formula & space group & theory & remark & ΔH$_{mix}$ relative to MgGeN$_2$ (Pna21) and MgSiN$_2$ (Pna21) [meV per atom] \\
\hline
ordered MgSi$_{0.5}$Ge$_{0.5}$N$_2$ & Pc & GGA-PBEsol & doubtful: it includes the strain energy of another functional's geometry & 3.236 \\